DFT results

[DFT-r2SCAN] amorphous Na2Si2O5 with one added Zn atom, in the +1 charge state, mean over the most stable site of each cell (remark: a learned potential made the glass): Q_B(Zn) = 0.76 e, net spin moment = 1 Bohr magnetons
[DFT-r2SCAN] tetragonal Ta4N3 (I4/mmm, no. 139), zinc hopping between interstitial positions, vacancy-ordered B1 superstructure: Q_B(Zn, TS) from Bader charge analysis = -0.70 e, transition-state zinc magnetic moment = 0 Bohr magnetons, relaxation volume at the saddle point = 17.5 Å^3, d_min(Zn-Ta) at the TS = 2.20 Å, d_min(Zn-N) at the TS = 2.74 Å
[r2SCAN on r2SCAN+rVV10 geometries] bare a-Al2O3 surface, Zn atom (in C2H5Zn; bonded to C, and to 2 O of the surface) of reacted ZnEt2 (split into C2H5Zn (on O) and C2H5 (on Al)), adsorbed at a surface density of 0.90 × 10¹⁴ per cm² (remark: one small patch, and a learned potential made the glass; other products may be lower): Zn Bader charge (ground state) = 0.98 e, net Bader charge of the core-ionized zinc atom, core-hole charge included = 1.55 e, change in adsorbate Bader electron population from the ground state to the core-hole state (overestimates electron transfer) = 0.19
[r2SCAN on r2SCAN+rVV10 geometries] fluorinated wurtzite-phase ZnO(10-10) carrying 11.9 F/nm², surface Zn atom (bonded to 3 F and O, and to O of the adsorbate; 1.3 Å below the adsorbate-free surface's top heavy atom) beside reacted hexafluoroacetylacetone (enol) (split into C5HF6O2 (on Zn) and H (on O)), adsorbed at a surface density of 0.75 × 10¹⁴ per cm² (remark: the surface is metastable, as it has a lower form; other products may be lower): Zn Bader charge (ground state) = 1.46 e, net Bader charge of the core-ionized zinc atom, core-hole charge included = 2.07 e
[DFT-r2SCAN] Ru2Al3 (I4/mmm), Zn migration by the vacancy mechanism, on Al's site, paired with a vacancy of Al: net atomic charge of Zn from Bader analysis, lowest-energy state = 0.04 e, m_Zn, lowest-energy state = 0 Bohr magnetons, ground-state relaxation volume = -6.7 Å^3, shortest Zn–Ru interatomic distance in the most stable configuration = 2.58 Å, shortest Zn–Al interatomic distance in the most stable configuration = 2.61 Å
[DFT-r2SCAN] AlN (aluminium nitride), (Zn_Al + Ge_Al) complex, charge 0, atom: Zn with 4 N at 2.00 to 2.06 Å, part of the defect: net Bader charge on Zn in the ground state = 1.08 e
[DFT-r2SCAN] tetragonal Mo2N (dimolybdenum nitride) (I41/amd, no. 141), zinc hopping between interstitial positions: net atomic charge of Zn from Bader analysis, lowest-energy state = -0.45 e, m_Zn, lowest-energy state = 0 Bohr magnetons, ground-state relaxation volume = 15.3 Å^3, shortest Zn–Mo interatomic distance in the most stable configuration = 2.32 Å, shortest Zn–N interatomic distance in the most stable configuration = 2.87 Å